| compound | symmetry | case | theory | ionization potential [eV] |
|---|---|---|---|---|
| MgCN2 | - | slab cut parallel to the (11-20) plane, ca. 8 Å thick, outermost magnesium exchanged for barium | DFT (LDA) | 2.95 |
| Bi5Sb7 | - | slab cut parallel to the (010) plane, approximately 13 Å in thickness, {11-20}-oriented in the parent hexagonal frame, phosphorus in place of the outermost antimony | BEEF-vdW | 4.83 |
| ordered Ga0.5Al0.5As0.5Sb0.5 | Pmm2 | (010) slab, 10.5 Å thick | DFT (PBEsol) | 4.71 |
| ordered Cs0.5Rb0.5HCl2 | I422 | (100) slab, 10.7 Å thick | HISS+SOC | 8.17 |